Calculations on Cd<sub>6</sub>TeS<sub>5</sub> [Cm] with r²SCAN+D3(BJ) yield a density of 5.077 g/cm³, a mean distance to the nearest neighbour of 2.534 Å, a lattice constant a of 7.524 Å, a lattice constant b of 13.01 Å, a lattice constant c of 6.909 Å and a β of the conventional cell of 111.5 °.